Calculations on a surface Ru atom (bonded to H and 9 Ru; level with the adsorbate-free surface's top heavy atom) beside intact adsorbed W(NtBu)2(NMe2)2 on bare Ru(0001) (coverage 0.63 per nm²) with PBEsol ΔSCF on r2SCAN+rVV10 geometries (remark: its lab check passed, but had no case like this; partly dissociated, with a bond stretched by over 18%; at best metastable, as a reacted form is lower) yield a Ru 3d5/2 binding energy (referenced to the Fermi level, calibrated to one measured line) of 279.67 eV and a Ru 3d5/2 BE shift from the substrate signal of -0.32 eV.